{"formula": "a-SiO₂ (4.1 OH/nm²)", "case": "etch step (*O)3SiF + H2(g) → (*O)2SiHF + *OH (H2 breaking the Si-O back bond), Si center, neighbors before reaction F (1.58 Å), O (1.60 Å), O (1.61 Å) and O (1.63 Å), scission of the 1.63 Å bond, 1.45 nm² cell", "xc": "transition-state theory on RPBE//r2SCAN+rVV10", "remark": "r2SCAN+rVV10 missed its lab check on barriers; one patch of a glass that a learned potential made; one site of one small amorphous model; the reference surface relaxed to a lower form; the surface is metastable, as it has a lower form", "log₁₀[r(1 Torr, 25 °C)/s⁻¹] for reaction from the gas phase (r per free site)": -38.7, "log₁₀[r(1 Torr, 250 °C)/s⁻¹] for reaction from the gas phase (r per free site)": -20.5, "log₁₀[r(1 Torr, 600 °C)/s⁻¹] for reaction from the gas phase (r per free site)": -10.8}
{"formula": "H-Si(110) surface with each top Si atom singly terminated", "case": "etch step Cl2(g) → Cl (on a further Si) + Cl (on the site's own Si and its neighbour H), with the surface's Si-H (the named bond) parted (the first reaction of Cl2 near the Si-H end group's bond of (*Si)(*SiH)2SiH), A_cell = 1.25 nm²", "xc": "transition-state theory on RPBE//r2SCAN+rVV10", "remark": "r2SCAN+rVV10 missed its lab check on barriers; a lower path may exist; another bond may react more easily", "log₁₀[r(1 Torr, 25 °C)/s⁻¹] for reaction from the gas phase (r per free site)": -8.6, "log₁₀[r(1 Torr, 250 °C)/s⁻¹] for reaction from the gas phase (r per free site)": -3.6, "log₁₀[r(1 Torr, 600 °C)/s⁻¹] for reaction from the gas phase (r per free site)": -0.8}
{"formula": "H-covered Si0.5Ge0.5(001)-2×1, strained to the lattice of Si (−2.0%)", "case": "reaction Si3H8(g) + H* → SiH3* + Si2H6(g) (exchange with a surface group; the molecule's Si atom gives one of its own H atoms to the leaving group, and takes the surface's) at a surface Si atom, 2.36 nm² cell", "xc": "transition-state theory on ωB97M-V//r2SCAN+rVV10", "remark": "not checked against measurements; a higher saddle may lie on the way; one random arrangement of the alloy", "log10 of the gas-surface reaction rate in s⁻¹ per free site at a reactant gas pressure of 1 Torr and 400 °C": -9.8, "log10 of the gas-surface reaction rate in s⁻¹ per free site at a reactant gas pressure of 1 Torr and 600 °C": -7.2, "log10 of the gas-surface reaction rate in s⁻¹ per free site at a reactant gas pressure of 1 Torr and 800 °C": -5.5, "log10 of the gas-surface reaction rate in s⁻¹ per free site at a reactant gas pressure of 1 Torr and 1000 °C": -4.3, "common logarithm of the rate constant in s⁻¹ for the adsorbed reactant to cross the barrier at 400 °C": -2.1, "common logarithm of the rate constant in s⁻¹ for the adsorbed reactant to cross the barrier at 600 °C": 1.3}